We ran RS-DDH on CdSbO2F (P21/m) (+0.5% biaxial strain in the (100) plane) and found that its calculated band gap is 3.90 eV.
We ran DFT-PBEsol on YRuP (P-62m) and found that its formation energy is -1.15 eV/atom.
We ran r²SCAN+rVV10 on CdZnHg2SeTe3 (Cm) (remark: doubtful: it includes the strain energy of another functional's geometry) and found that its formation energy is -0.36 eV/atom.
When 1T-PdTe2 (-1.5% uniaxial strain along [0001]) is calculated with AM05 (remark: doubtful: the differences between the cells may be largely numerical noise or rounding), the lowest optical phonon at the zone centre (negative if imaginary) is 66.66 cm⁻¹.
We ran PET-OMat-S (machine-learned potential) on MnSnBr6 (R-3) and found that its volume is 30.4 Å³/atom.
When the titanium nickel silicide TiNi2Si2 (I4/mmm) is calculated with DFT-PBEsol, the volume is 12.6 Å³/atom.
We ran DFT-PBEsol on the strontium hafnium fluoride SrHfF6 (Fm-3m) and found that its lowest optical phonon at the zone centre (negative if imaginary) is 29.48 cm⁻¹, its mean electronic relative permittivity is 1.901, its long-wavelength refractive index (mean over directions) is 1.379 and its birefringence (extraordinary less ordinary index) is 0.000.
When CsRbTlInTe2 (Pm) is calculated with PBEsol+D3(BJ), the electron effective mass is 0.82 m_e.
When the barium aluminum gallium oxide Ba2Al3GaO8 (P1) is calculated with DFT-HSE06 (remark: doubtful), the hole mass (harmonic mean over directions) is 3.113 m_e.
We ran DFT-PBEsol on Au2CdGeSe2S2 (P1) and found that its lowest optical phonon at the zone centre (negative if imaginary) is 44.21 cm⁻¹.
When ordered AlW0.5Mo0.5 (Fm-3m) is calculated with EAM (force field) (remark: doubtful: the cell is unstable against strain in DFT), the bulk modulus is 175 GPa.
When the barium magnesium cadmium germanide Ba2MgCd3Ge4 (C222) (+0.5% biaxial strain in the (001) plane) is calculated with r²SCAN-L, the calculated band gap is 0.00 eV.
We ran HISS on CoMn2Ni (P4/mmm) (on the lattice of CoPt2Ni) (remark: doubtful: a control may not isolate what it is meant to, or may not be quite as described) and found that its lowest optical phonon at the zone centre (negative if imaginary) is 172.6 cm⁻¹.
We ran PBEsol+DMFT on Ta2Ti4CN2 (C2) and found that its largest lasting moment of a d shell in the paramagnet is 0.126 μB, its largest instantaneous moment of a d shell is 1.565 μB and its mass enhancement of the quasiparticles is 1.131.
We ran DFT-PBEsol on intermetallic BaNiSn3 (I4mm) (-2% biaxial strain in the (001) plane) and found that its lowest optical phonon at the zone centre (negative if imaginary) is 77.54 cm⁻¹.
We ran DFT-PBEsol on HgSnAsSb (I212121) and found that its lowest optical phonon at the zone centre (negative if imaginary) is 15.68 cm⁻¹.
We ran DFT-HSE06 on In3GaP3Sb (R3m) and found that its calculated band gap is 0.72 eV.
We ran DFT (LDA) on the hafnium silicide Hf3Si2 (P4/mbm) (-1% biaxial strain in the (110) plane) and found that its calculated band gap is 0.00 eV.
We ran DFT-HSE06 on intermetallic ScCd2 (P6/mmm) and found that its elastic constant C13 is 37.88 GPa, its elastic constant C33 is 96.05 GPa, its elastic constant C44 is 32.38 GPa, its Poisson's ratio (Hill average) is 0.261, its longitudinal speed of sound in a polycrystal is 4.140 km/s and its transverse speed of sound in a polycrystal is 2.356 km/s.
We ran DFT-HSE06 on intermetallic PtCo4Pd (P2/m) (on the lattice of MnCo4Pd) (remark: doubtful: a control may not isolate what it is meant to, or may not be quite as described) and found that its density of states within about 0.2 eV of the Fermi level is 0.415 states/eV per atom, its spin polarisation near the Fermi level is -38.51 % and its largest spin moment on one atom is 2.297 μB.
We ran PBEsol+U on the barium silver titanium fluoride BaAg2TiF8 (P2/m) (+1.5% biaxial strain in the (100) plane, other dimensions held) and found that its calculated band gap is 2.18 eV.
When ordered Mg0.5Zn0.5La (Fm-3m) is calculated with DFT-PBEsol, the formation energy is -0.15 eV/atom.
When In2P2S2TeSe5 (P1) is calculated with DFT (LDA) (remark: doubtful: it includes the strain energy of another functional's geometry), the energy of mixing from InPSSe3 and InPSTe3 in the P1 structure is 7.251 meV/atom.
We ran DFT (LDA) on the molybdenum arsenide MoAs2 (Pa-3) and found that its magnetic moment is 0.66 μB/atom.
When Al3GaS4F4 (P3m1) is calculated with r²SCAN+D3(BJ), the hole mass (harmonic mean over directions) is 1.951 m_e, the highest zone-centre vibration of the computed cell is 823.4 cm⁻¹ and the energy of mixing from GaSF and AlSF in the P3m1 structure is 0.487 meV/atom.
We ran DFT-PBEsol on TeO3 (R-3c) (+0.8% biaxial strain in the (10-10) plane) and found that its energy relative to the unstrained cell is 1.236 meV/atom and its mean in-plane stress, positive in tension is 2.102 GPa.
We ran DFT-PBEsol on the cesium barium phosphide CsBaP (P4/nmm) and found that its calculated band gap is 1.03 eV.
We ran DFT-PBEsol on the yttrium rhodium copper silicide YRhCuSi2 (I-4m2) and found that its elastic constant C33 is 235.4 GPa, its elastic constant C44 is 82.21 GPa, its Drude plasma energy (mean over directions) is 4.874 eV, its Drude plasma energy (in the basal plane) is 4.210 eV, its Drude plasma energy (along c) is 5.986 eV and its resistivity times mean free path, ρλ (mean over directions) is 10.81 10⁻¹⁶ Ω m².
When Cs2CaH2F2 (I4/mmm) (at 1 GPa) is calculated with optB88-vdW, the lowest optical phonon at the zone centre (negative if imaginary) is 56.05 cm⁻¹.
When intermetallic TaAu5 (C2/m) is calculated with r²SCAN-L, the volume is 18.1 Å³/atom.
We ran HSE06+D3(BJ) on WVS3Se (P3m1) (+1.5% biaxial strain in the (0001) plane, other dimensions held) and found that its calculated band gap is 0.00 eV.
When AlGa3S4Te2 (Cm) is calculated with PET-OMAD-S (machine-learned potential), the formation energy is -0.64 eV/atom.